First-principles data

| Formula | Space group | System | Functional | Result |
|---|---|---|---|---|
| hexagonal InTaO2 | P6_3/mmc, No. 194 | - | r2SCAN+rVV10 | volume per atom 13.5 Å³/atom |
| tetragonal Y3NiSb3 | P4/nmm, No. 129 | - | DFT-PBEsol | E_form -1.06 eV/atom |
| monoclinic Y5Ag2 (2 0 -1) surface | C2/c, No. 15 | - | DFT-r2SCAN | specific surface energy 1.08 J m-2 |
| cubic boron phosphide (1 1 0) surface | - | slab: large | the study of adsorption in HSE06 (starting from r2SCAN's structures) | HSE06 adsorption energy of H -0.27 eV |